WNi3 in P6_3/mmc; PBEsol (remark: without LO-TO splitting); highest-frequency Γ mode without LO–TO splitting: 271 cm-1
Cd5HgZn2S8 in P3m1; r2SCAN; direction-averaged hole mass m_h (harmonic mean): 0.454 m_0
CsNaHgSe2 in I-4m2, on the lattice of CsNaHgTe2; DD-RSH-CAM; calculated energy gap: 1.72 eV
Li2CdSnTeSe3 in Cm; PBEsol (remark: doubtful); average high-frequency dielectric constant: 7.098; isotropically averaged refractive index n(λ → ∞): 2.664
Nb5V3Au4 in P1; r2SCAN+D3(BJ)-ATM+SOC; electronic density of states near the Fermi level (within about 0.4 eV): 0.897 states/eV per atom
Cs2TeCl4Br2 in I4/mmm; PBEsol+D3; formation enthalpy: -1.66 eV per atom
W2MoS5Se in Cm; rVV10; lowest q = 0 optical phonon frequency ν_opt (minus sign if imaginary): 105.0 cm-1
InGa2Sn in Fm-3m; PBEsol; Fermi velocity averaged over the Fermi surface: 12.95 10⁵ m/s; free-carrier plasma energy averaged over all directions: 10.71 eV; ρ_0λ averaged over transport directions: 6.430 10⁻¹⁶ Ω m²
In4PAs2Sb in I-42m; PET-OMat-S (machine-learned potential); lowest q = 0 optical phonon frequency ν_opt (minus sign if imaginary): 50.79 cm-1; lattice thermal conductivity at 300 K, averaged over x, y and z: 13.21 W m-1 K-1; lattice thermal conductivity perpendicular to the c axis at 300 K: 13.50 W m-1 K-1; κ_L along the c axis at 300 K: 12.63 W m-1 K-1; Tr(κ_L)/3 at 300 K with zero isotopic mass variance: 13.25 W m-1 K-1
BiGaO3 in Cm; LDA; CBM effective mass: 0.37 m_0
Au4CuGaAs in P4/mmm; optB88-vdW (remark: doubtful: it includes the strain energy of another functional's geometry); formation enthalpy: 0.04 eV per atom
Ti3Pd5 in P4/mmm; r2SCAN; lowest q = 0 optical phonon frequency ν_opt (minus sign if imaginary): 63.68 cm-1
MoNi3 in Pm-3n; r2SCAN-L; calculated energy gap: 0.00 eV
Sn3Ge2Si7 in Cm; PET-OMat-S (machine-learned potential); bulk modulus B_0: 63 GPa
Al2BAs3 in I-4m2, lattice parameters set to Al2BP3 values; PET-OMAD-S (machine-learned potential) (remark: without LO-TO splitting); highest-frequency Γ mode without LO–TO splitting: 652 cm-1
SrCu4P2 in R-3m; rVV10; volume per atom: 16.3 Å³ per atom